PBEsol+D3(BJ) run on Sr2As(100) surface [I4/mmm], 11.9-Å-thick slab (remark: doubtful: it includes the strain energy of another functional's geometry) finished: surface energy = 0.75 J/m²
vdW-DF3-opt1 run on CsSnFBr2(010) surface [P2_1/m], 8.7-Å-thick slab (remark: doubtful: it includes the strain energy of another functional's geometry) finished: surface energy = 0.27 J/m²
mBEEF run on YTlSeTe(11-20) surface [P-6m2], 6.3-Å-thick slab (remark: doubtful: it includes the strain energy of another functional's geometry) finished: surface energy = 0.48 J/m²
EAM (force field) run on ZrAu3(100) surface [Pmmn], 7.2-Å-thick slab finished: surface energy = 0.99 J/m²
LDA run on Y5Bi4Te(110) surface [I4/m], 13.9-Å-thick slab (remark: doubtful: it includes the strain energy of another functional's geometry) finished: surface energy = 0.99 J/m²
HSE06 run on BiAlTe3 [P21/m], (010) surface, 8.3 Å film (remark: doubtful: it includes the strain energy of another functional's geometry) finished: surface energy = 0.18 J/m²
PBEsol run on BaOsFeO6(11-20) surface [P312], 7.6-Å-thick slab finished: surface energy = 0.74 J/m²
PBEsol run on ordered YTe0.5Se0.5(110) surface [P4mm], 14.5-Å-thick slab finished: surface energy = 0.48 J/m²
r2SCAN run on Sr2Sb(100) surface [I4/mmm], 4.9-Å-thick slab finished: surface energy = 0.40 J/m²
PET-OMat-S (machine-learned potential) run on YAlN2 [Pna21], (100) surface, 11.9 Å film finished: surface energy = 1.31 J/m²
PET-MAD-S 1.6 (machine-learned potential) run on Zr2RuGe2(100) surface [P4/mbm], 6.4-Å-thick slab finished: surface energy = 2.06 J/m²
HSE06 run on ditantalum carbide(10-10) surface [P-31m], 10.9-Å-thick slab (remark: doubtful: it includes the strain energy of another functional's geometry) finished: surface energy = 3.60 J/m²
HSE12s run on YbPdPb [P-62m], (10-10) surface, 20.3 Å film (remark: doubtful: it includes the strain energy of another functional's geometry) finished: surface energy = 0.82 J/m²
r2SCAN run on Y3Cu4Si2(110) surface [C2/m], 7.6-Å-thick slab finished: surface energy = 1.71 J/m²
HSE06 run on Pt2CuZn(11-20) surface [R-3m], 5.5-Å-thick slab (remark: doubtful: it includes the strain energy of another functional's geometry) finished: surface energy = 1.65 J/m²
PBEsol run on Co2Ge3(010) surface [C2/c], 7.4-Å-thick slab finished: surface energy = 1.10 J/m²
PBEsol run on Sc2Pt4AlSi(010) surface [Amm2], 3.5-Å-thick slab finished: surface energy = 1.79 J/m²
rigid-ion Morse (force field) run on Li2O [P42/mnm], (001) surface, 4.6 Å film finished: surface energy = 1.05 J/m²
WC run on PtCuGa4 [P4/mmm], (101) surface, 13.5 Å film (remark: doubtful: it includes the strain energy of another functional's geometry) finished: surface energy = 1.11 J/m²
r2SCAN run on Fe3AlGe(10-11) surface [R-3m], 12.6-Å-thick slab (remark: doubtful) finished: surface energy = 1.78 J/m²
r²SCAN+D3(BJ)-ATM run on CaCdPH(11-20) surface [P6_3mc], 6.3-Å-thick slab (remark: doubtful: it includes the strain energy of another functional's geometry) finished: surface energy = 0.88 J/m²
PBEsol run on Mg2Hf2Pt3(10-11) surface [R-3m], 3.9-Å-thick slab finished: surface energy = 1.81 J/m²
PET-MAD-S 1.6 (machine-learned potential) run on CaIrIn2(010) surface [Cmcm], 10.4-Å-thick slab finished: surface energy = 0.81 J/m²
MACE-MPA-0 (machine-learned potential) run on HfTi2N2(100) surface [Immm], 6.2-Å-thick slab finished: surface energy = 2.50 J/m²